Simulation summary

## the aqueous equilibrium [Pt(H2O)4]²⁺ + C3H2O4²⁻ ⇌ [Pt(C3H2O4)(H2O)2] + 2 H2O, ligand, in any protonation state: malonate
ωB97M-V/SMD//B3LYP-D4 with 12 explicit outer waters results
remark: this method missed its lab check; the method's mean absolute error on like measurements is 1.8 log units
log stability constant (log₁₀ K) at 25 °C: 9.9
ΔrG⦵(25 °C): -56.3 kJ mol⁻¹

## gaseous CH2BrI, name: bromoiodomethane
B2GP-PLYP-D3(BJ)//ωB97X-D3(BJ) results
first vertical ionization energy: 9.55 eV

## gas-phase reaction HfCp2Cl2 + Si(NH2)3 → HfCp2Cl + SiCl(NH2)3, second reactant: a molecular model of a K centre, which is a threefold Si with an unpaired electron; surface modeled: silicon nitride
PBE0-D3(BJ)//ωB97X-D3(BJ) results
remark: not checked against measurements; strong spin-orbit coupling is left out
ΔrH(298 K): -44.4 kJ mol⁻¹

## melt-quenched amorphous InGaZnO4 (quench rate 270 K/ps), In atom (bonded to 6 O; 3.53 Å from the defect) at an O vacancy holding one H (charge +1; as H on metal; the missing O was bonded to 1 In, 1 Ga and 2 Zn; nearest metals Ga at 1.9 Å, Zn at 2.4 Å, Zn at 2.5 Å, In at 2.8 Å and Ga at 3.3 Å)
r2SCAN results
remark: not checked against measurements; a learned potential made the glass; without the cell's charged background, about 0.2 eV higher per unit of positive charge; with the core hole its sign may differ
ΔEB(In 1s, initial state) with respect to the pristine-film In average: -0.45 eV
In 1s binding energy shift without final-state effects, relative to the same atom in the absence of the defect: 0.03 eV

## clean Co(0001), O atom (bonded to Mo, and to Co of the surface) of intact adsorbed MoO2Cl2, coverage 1.19 × 10¹⁴ cm⁻²
PBEsol ΔSCF on r2SCAN+rVV10 geometries results
remark: not checked against measurements; partly dissociated, with a bond stretched by over 18%; at best metastable, as a reacted form is lower
O 1s XPS chemical shift referenced to O bonded to Mo in the free MoO2Cl2 molecule after addition of the adsorbate-free surface's work function: -3.11 eV

## CH adsorbed on CoAl(110) exposing both Al and Co atoms
optB88-vdW//rev-vdW-DF2 results
remark: the same calculation in rev-vdW-DF2 missed its lab check
formation energy relative to CH4(g) and H2(g): 0.93 eV

## fragmentation of gaseous MoH(CO)3⁺ to Mo(CO)3⁺ and a neutral H atom
ωB97M-V//ωB97X-D3(BJ) results
remark: not checked against measurements
dissociation energy at 0 K: 2.48 eV

## CH3CO on Ir(111)
optB88-vdW//rev-vdW-DF2 results
remark: the same calculation in rev-vdW-DF2 missed its lab check
formation energy E_f with respect to gaseous CH4, H2O and H2: 1.23 eV

## reaction Ni(CO)4* → Ni(CO)3* + CO* on Al/Ni-terminated NiAl(110) precovered with 5.3 CH3 per nm², surface cell area 0.94 nm²
r2SCAN+rVV10//rev-vdW-DF2 results
remark: the same calculation in rev-vdW-DF2 missed its lab check on clean surfaces' barriers; counts from the reactant's rearranged layer; the top may be too high, as its layer is in a higher form than the reactant's; any barrier to entering the layer is left out; the top lies below the separated reactants or products
TS energy vs. gas-phase reactant: -0.53 eV

## reaction Ti(N(CH3)2)Cl2* → TiCl2* + N(CH3)2* on Si/Ti-terminated C54-TiSi2(131) (axes a < b < c)
harmonic transition-state theory on optB88-vdW//rev-vdW-DF2 results
remark: the same calculation in rev-vdW-DF2 missed its lab check on barriers
log10 of the forward rate constant in s⁻¹ at 200 °C: -0.5
log10 of the forward rate constant in s⁻¹ at 300 °C: 1.7
log10 of the forward rate constant in s⁻¹ at 400 °C: 3.1
lg(k_rev/s⁻¹) at 300 °C, site-normalised, unit coverages: 2.6

## an isolated pair of neutral Na and Ni atoms, lowest electronic state found, relative to the separate atoms
scalar-relativistic PBE0 results
remark: not checked against measurements
two-body interaction energy at 1.6 Å separation: 2.710 eV
two-body interaction energy at 1.8 Å separation: 0.631 eV
two-body interaction energy at 2 Å separation: -0.537 eV
two-body interaction energy at 2.2 Å separation: -1.108 eV

## benzaldehyde adsorbed on W(110), with half a layer of O in threefold hollows (2×1), coverage 0.88 per nm², intact
vdW-DF2 results
remark: not checked against measurements
E_ads (negative for stable adsorption): -0.96 eV

## silicon (Si) [Fd-3m], substitutional Sn on the Si site at the interstitial-type Frank partial dislocation, Burgers vector 1/3⟨111⟩, line along ⟨110⟩, fault plane (111), core structure: 5/7 ring, with every atom fourfold, one defect per 15.4 Å of line
HSE06 on r2SCAN geometries results
remark: not checked against measurements
equilibrium charge state q at the dislocation core for EF = E_VBM + Eg/2: 0.00 e
most stable charge state in the bulk with the Fermi level at mid-gap: 0.00 e

## SeCl(NH2) → SeCl + NH2 (gas phase)
B2GP-PLYP-D3(BJ)//ωB97X-D3(BJ) results
remark: not checked against measurements
BDE(0 K): 2.55 eV

## gas-phase dissociation FeCp(CO)2⁻ → Fe(CO)2 + Cp⁻
ωB97M-V//ωB97X-D3(BJ) results
remark: not checked against measurements; the double hybrid and the other functionals disagree
dissociation energy at 0 K: 3.07 eV

## hydrolysis of the Si–H bond of SiHF2-H in water, associative mechanism, in pure water, 3 extra water molecules treated explicitly
ωB97M-V/C-PCM//B3LYP-D4 results
remark: this method missed its lab check
Gibbs energy of activation at 25 °C taken as the largest increase from the reactants or any preceding minimum: 75.6 kJ mol⁻¹
log10 of the Eyring rate constant per bond (s⁻¹) in pure water at 25 °C: -0.5